Task: estimate the DFT-r2SCAN result for the oxygen interstitial (O_i) in the vicinity of the SiO2–4H-SiC(11-20) interface (depth 7.4 Å in 4H-SiC (interface 2), coordination 1C+2Si for q = +2, 4Si for q = -2) (remark: one site in one model; one charge is only metastable; a lower electronic state wasn't relaxed; the same calculation in HSE06 missed its lab check).
Answer: Et − Ev (+2/+1), 4H-SiC -0.45 eV